DFT results

BaCr2As2 (space group I4/mmm), (105) surface plane by PBEsol → work function 2.91 eV
Mn3Fe (space group Pmmm), (013) surface plane by r2SCAN → work function 4.11 eV